Computed values

| Compound | Symmetry | System | Functional | Remark | Result |
|---|---|---|---|---|---|
| AlIn2ScN4 | Amm2 | neutral indium interstitial, 32-atom simulation cell, with respect to the elemental phases | DFT (LDA) | doubtful: it includes the strain energy of another functional's geometry | defect formation enthalpy ΔHf 4.67 eV |
| Cu3Ag2Pd6 | R-3m | - | r2SCAN+D3(BJ)-ATM | - | D(E) averaged from about 0.4 eV below to about 0.4 eV above EF 0.679 states/eV per atom |
| Be3ZnCd2Se3Te3 | P31m | - | DFT (LDA) | - | average electron effective mass 0.14 m₀ |
| Pt2ScSi2 | P4/nmm | tin dopant on a silicon site (4-fold site), 1 out of 16 | hybrid DFT (HSE06) | - | energy of substitution 1.10 eV |
| ZrCu9In2 | R-3m | neutral In-on-Cu antisite (site 3 of 3), 36-atom cell | DFT (r2SCAN) | - | average displacement of first-nearest-neighbor atoms away from the defect site 0.091 Å; greatest distance moved by any host atom 0.134 Å |
| SnGeSi2O8 | P2 | neutral silicon vacancy defect (site 2 of 2), 24-atom host supercell | DFT-PBEsol | - | net magnetic moment of the simulation cell (spin only) 4 Bohr magnetons; highest spin moment of any atom 0.480 Bohr magnetons |
| Ni4Co | R-3m | - | DFT-PBEsol | - | stiffness matrix element C13 124.6 GPa; stiffness matrix element C33 446.3 GPa; stiffness matrix element C44 96.78 GPa; highest spin moment of any atom 1.681 Bohr magnetons; polycrystalline Poisson's ratio ν (Hill average) 0.290; polycrystalline longitudinal sound velocity 6.401 km/s |
| Mg3Pd2Ag3 | P-62m | (10-10) surface, 18.8 Å film | DFT (LDA) | - | D(E) averaged from about 0.2 eV below to about 0.2 eV above EF 0.330 states/eV per atom |